DFT results

Task: estimate the r2SCAN molecular dynamics result for one impact of a neutral 25 eV F atom on self-standing graphene sheet (incident along the normal, aimed at a point 0.1 Å from the highest C atom, on a line that passes 0.10 Å from C at the top and 1.36 Å from C at the top, slab at 0 K, depths below the host's highest atom, negative above it) (remark: one trajectory, not a mean).
Answer: slab KE at t = 0.6 fs 0.00 eV, slab KE at t = 4.4 fs 0.00 eV, slab KE at t = 8.2 fs 0.04 eV, slab KE at t = 12.7 fs 1.07 eV, slab KE at t = 13.9 fs 5.20 eV and slab KE at t = 34.8 fs 8.63 eV